Calculated properties

compound, symmetry, method, remark, result
Ti3Ir, Immm, r²SCAN, -, occupation n_3d per Ti atom 2.9; occupied Ti 3d band center relative to the Fermi level -1.65 eV; occupation n_5d per Ir atom 7.9; occupied Ir 5d band center relative to the Fermi level -3.67 eV
NdHo3S6, P21/m, r²SCAN, -, shear modulus G 37.5 GPa; elastic modulus 97.1 GPa; Poisson ratio 0.29; mass density 5.90 g/cm3; inverse volume compressibility 78.5 GPa; A^U 0.25
Cs3LaBi2Se6, C2/m, r2SCAN+rVV10, -, conduction-band effective mass 0.68 m_e
MnSn3Te4, Cmmm, r2SCAN+rVV10, "metallic, and in good metals electrons carry most of the heat", B/G ratio 1.74; longitudinal elastic wave velocity (vl) 3.68 km/s; sound velocity vT (shear mode) 2.10 km/s; average sound velocity 2.33 km/s; Debye characteristic temperature 224 K; κ_min 0.46 W m⁻¹ K⁻¹
Cs4UO2(CO3)3, C2/c, r²SCAN, -, occupation n_2p per C atom 1.4; barycentre of the filled part of the C 2p band referenced to the valence band edge Ev -5.27 eV; occupation n_2p per O atom 4.7; barycentre of the filled part of the O 2p band referenced to the valence band edge Ev -2.47 eV
CrCoSi, Pnma, r²SCAN, -, mean Bader charge on chromium atoms 0.86 e; mean Bader charge on cobalt atoms -0.76 e; mean Bader charge on silicon atoms -0.10 e
Rb2La2PuO6, C2/m, r²SCAN, -, calculated direct band gap 1.35 eV; calculated E_gap with SO coupling 1.11 eV
ordered Sr0.5Ca0.5Pd5, Pmmm, r²SCAN, -, volume per atom 18.2 A^3/atom
La6PtSe3S2, C2/m, r2SCAN+rVV10, -, mean Bader charge on lanthanum atoms 1.58 e; mean Bader charge on platinum atoms -1.97 e; mean Bader charge on selenium atoms -1.45 e; mean Bader charge on sulfur atoms -1.57 e
CsInSiO4, Imm2, r²SCAN, -, minimum Si–O interatomic distance 1.61 Å; minimum In–O interatomic distance 2.01 Å; minimum Cs–O interatomic distance 3.14 Å
cesium nickel chloride, P63/mmc, r2SCAN+U+rVV10, -, hole effective mass mh* in the (001) plane 5.0 m_e; hole mass parallel to the c-axis 3.7 m_e
BaSr3Pd, Pm-3m, r²SCAN, -, ε2 at 3 eV excluding the intraband (Drude) term 4.4; ε2 at 5 eV excluding the intraband (Drude) term 1.4
ScPd4Au4, I4/mmm, r²SCAN, -, occupation n_3d per Sc atom 1.8; occupied Sc 3d band center relative to the Fermi level -3.17 eV; occupation n_4d per Pd atom 9.4; occupied Pd 4d band center relative to the Fermi level -2.37 eV; occupation n_5d per Au atom 9.7; occupied Au 5d band center relative to the Fermi level -4.58 eV
Hf5VFe4, P4/mmm, r²SCAN, -, occupation n_5d per Hf atom 3.1; occupied Hf 5d band center relative to the Fermi level -2.19 eV; occupation n_3d per V atom 3.8; occupied V 3d band center relative to the Fermi level -1.53 eV; occupation n_3d per Fe atom 6.9; occupied Fe 3d band center relative to the Fermi level -1.53 eV
Ag7Zn2Ga3, P2/m, r²SCAN, -, formation energy from the elements 0.06 eV atom⁻¹
BiCl2F, Immm, r2SCAN + SOC, -, valence-band spin splitting 0.00 meV; valence-band spin-splitting strength αv 0.00 eV Å; spin-orbit-induced spin splitting in the conduction band 0.00 meV; linear spin-splitting coefficient of the conduction band 0.00 eV Å